1. CsH8Pd2Rb3 (space group No. 81), at 4 GPa: HSE06 electron band mass 1.00 m₀
2. IAtCl2 (space group P-1): LDA (remark: doubtful) electron band mass 0.82 m₀
3. Ga2Se4Te (space group No. 87), +2% uniaxial strain along [001]: GLLB-SC electron band mass 0.26 m₀
4. Cd3KLiO4 (space group No. 8), on the lattice of KLiZn3O4: PBEsol electron band mass 0.25 m₀
5. C10H10O2S2 (space group No. 15), -0.75% biaxial strain in the (010) plane: r2SCAN+rVV10 electron band mass 2.35 m₀
6. Ag2CaGeS2Se2 (space group No. 42): r2SCAN electron band mass 0.21 m₀
7. C3H5NTe2 (space group No. 2): r2SCAN+D3(BJ) electron band mass 1.14 m₀
8. B3InN4 (space group No. 38), +0.75% biaxial strain in the (010) plane: TPSS (remark: doubtful) electron band mass 0.31 m₀
9. HfO4Pt (space group No. 65), started as Cmmm: r2SCAN+D3(BJ) (remark: doubtful) electron band mass 0.40 m₀
10. delafossite CuO2Sc (space group No. 166), +4.5% biaxial strain in the (0001) plane, other dimensions held: TPSS electron band mass 0.81 m₀
11. aluminum tetraoxycarbide (space group No. 36): WC electron band mass 0.38 m₀
12. gold(III) chloride (space group No. 14), +3% biaxial strain in the (001) plane: rev-vdW-DF2 electron band mass 1.82 m₀